First-principles data

r²SCAN run on layered hexagonal phase of AlN containing zinc at 25% and silicon at 25% of the cation sites, constrained to stay flat, stress-free, Al24Zn12Si12N48 SQS supercell, one configuration (remark: not checked against measurements) finished: energy relative to the wurtzite phase = 402.4 meV per formula unit
HSE06 on r2SCAN+rVV10 geometries run on cubic rocksalt (B1) AlN with 16.7% boron substitution on the cation sublattice, stress-free, Al40B8N48 SQS supercell, one configuration (remark: the same calculation in r2SCAN+rVV10 missed its lab check) finished: energy relative to the wurtzite phase = 402.0 meV per formula unit